Calculated properties

[r²SCAN on HSE06 geometries] wurtzite aluminum nitride (P6_3mc), (Li_Al + Zn_Al) complex, charge 0, spin 3/2, about Cs symmetry, nucleus: N with 3 Al at 1.86 to 1.87 Å and 1 Li at 2.02 Å, 3.29 Å from the atom with the most spin (remark: in a test radical the isotropic part was over 25% off the all-electron value): isotropic ¹⁴N hyperfine coupling a = 6.76 MHz, axial ¹⁴N hyperfine coupling b (A∥ = a + 2b) = 2.69 MHz
[r²SCAN on HSE06 geometries] hafnium dioxide (Pca2_1), (N_O + Sc_Hf) complex, charge +3, spin 1/2, on the O site with 3 Hf at a mean 2.10 Å, about C1 symmetry, nucleus: N with 2 O at 1.34 to 1.35 Å, 1 Sc at 2.29 Å and 1 Hf at 2.30 Å, part of the defect and with the most spin (remark: the electron may be partly the host's own; in a test radical the isotropic part was over 25% off the all-electron value): isotropic ¹⁴N hyperfine coupling a = 45.1 MHz, axial ¹⁴N hyperfine coupling b (A∥ = a + 2b) = 34.5 MHz
[r²SCAN on HSE06 geometries] beta-Si3N4 (P63/m), Ge on Si's site next to Mg on Si's site, charge -1, spin 1/2, about Cs symmetry, nucleus: N with 3 Si at 1.74 to 1.77 Å, 2.85 Å from the atom with the most spin, mean of 2 alike (remark: in a test radical the isotropic part was over 25% off the all-electron value): isotropic ¹⁴N hyperfine coupling a = 7.53 MHz, axial ¹⁴N hyperfine coupling b (A∥ = a + 2b) = 4.96 MHz
[HSE06] cubic boron nitride, B_N, charge +3, spin 1/2, about C1 symmetry, nucleus: N with 5 B at 1.58 to 1.71 Å, 1.7 Å from the atom with the most spin (remark: this charge is never the stable one): isotropic ¹⁴N hyperfine coupling a = 7.39 MHz, axial ¹⁴N hyperfine coupling b (A∥ = a + 2b) = 2.34 MHz, quadrupole coupling eQVzz/h of ¹⁴N = 2.22 MHz, field-gradient asymmetry η = 0.40, net spin on the atom (in its Voronoi cell) = 0.035 electrons, net s spin on the atom (in its PAW sphere) = 0.003 electrons
[HSE06] wurtzite gallium(III) nitride, (Zn_Ga + V_Ga) complex, charge -1, spin 3/2, about C1 symmetry, nucleus: N with 3 Ga at 1.93 Å, 3.6 Å from the atom with the most spin: isotropic ¹⁴N hyperfine coupling a = 11.9 MHz, axial ¹⁴N hyperfine coupling b (A∥ = a + 2b) = 12.6 MHz, quadrupole coupling eQVzz/h of ¹⁴N = 4.10 MHz, field-gradient asymmetry η = 0.04, net spin on the atom (in its Voronoi cell) = 0.832 electrons, net s spin on the atom (in its PAW sphere) = 0.023 electrons
[r²SCAN on HSE06 geometries] Si2N2O (Cmc21), B on Si's site next to P on Si's site, charge -1, spin 1/2, about C1 symmetry, nucleus: N with 3 Si at 1.71 to 1.75 Å, 3.03 Å from the atom with the most spin (remark: this charge is never the stable one; in a test radical the isotropic part was over 25% off the all-electron value): isotropic ¹⁴N hyperfine coupling a = 19.0 MHz, axial ¹⁴N hyperfine coupling b (A∥ = a + 2b) = 1.57 MHz
[r²SCAN on HSE06 geometries] HZO (Pc), (N_O + Sr_Hf) complex, polar orthorhombic phase, Hf and Zr in alternate (001) planes, charge 0, spin 1/2, on the O site with 2 Hf and 1 Zr at a mean 2.11 Å, about C1 symmetry, nucleus: N with 1 O at 1.38 Å, 1 Hf at 2.17 Å, 1 Zr at 2.19 Å and 1 Sr at 2.70 Å, part of the defect and with the most spin (remark: in a test radical the isotropic part was over 25% off the all-electron value): isotropic ¹⁴N hyperfine coupling a = 51.1 MHz, axial ¹⁴N hyperfine coupling b (A∥ = a + 2b) = 39.4 MHz
[HSE06] cubic yttrium(III) oxide, (Ca_Y + N_O) complex, charge +1, spin 1/2, on the Y site with 6 O at a mean 2.28 Å, about C1 symmetry, nucleus: N with 1 O at 1.39 Å, 1 Ca at 2.36 Å and 2 Y at 2.45 to 2.61 Å, part of the defect and with the most spin: isotropic ¹⁴N hyperfine coupling a = 23.4 MHz, axial ¹⁴N hyperfine coupling b (A∥ = a + 2b) = 35.0 MHz, quadrupole coupling eQVzz/h of ¹⁴N = -7.56 MHz, field-gradient asymmetry η = 0.41, net spin on the atom (in its Voronoi cell) = 0.714 electrons, net s spin on the atom (in its PAW sphere) = 0.017 electrons
[r²SCAN on HSE06 geometries] wurtzite zinc(II) oxide, (Ag_Zn + N_O) complex, charge +1, spin 1/2, about Cs symmetry, nucleus: N with 1 O at 1.27 Å, 1 Zn at 1.99 Å and 1 Ag at 2.12 Å, part of the defect and with the most spin (remark: this charge is never the stable one; the ground state is unsure; in a test radical the isotropic part was over 25% off the all-electron value): isotropic ¹⁴N hyperfine coupling a = 52.3 MHz, axial ¹⁴N hyperfine coupling b (A∥ = a + 2b) = 34.3 MHz
[r²SCAN on HSE06 geometries] diamond-cubic germanium (Fd-3m), (Al_Ge + N_Ge) complex, at the measured lattice, charge -1, spin 1/2, about Cs symmetry, nucleus: N with 1 Al at 1.90 Å and 2 Ge at 1.94 to 1.95 Å, part of the defect, 2.87 Å from the atom with the most spin (remark: this charge is never the stable one; in a test radical the isotropic part was over 25% off the all-electron value): isotropic ¹⁴N hyperfine coupling a = 55.7 MHz, axial ¹⁴N hyperfine coupling b (A∥ = a + 2b) = 5.75 MHz